Calculated properties

DD-PBE0 gives one Cl atom replacing one O atom in a-InGaZnO4 (O site coordinated by one Ga (1.90 Å), one Zn (2.13 Å) and two In (2.18, 2.25 Å) in the pristine host, Fermi level at CBM, relative to ½Cl2 and ½O2) (remark: a learned potential made the glass; not checked against measurements; one site in one model; includes a lasting rearrangement of the glass) an E_f (q = +1) of 2.00 eV. r2SCAN+rVV10//rev-vdW-DF2 gives oxygen adatom on CO-precovered ruthenium (0001) (5.9 × 10¹⁴ CO per cm²) (surface cell area 1.02 nm²) (remark: the same calculation in rev-vdW-DF2 missed its lab check on clean surfaces) a formation energy relative to H2O(g) and H2(g) of -0.54 eV and a ΔE_ads relative to the clean surface (positive = weaker adsorption) of 0.18 eV.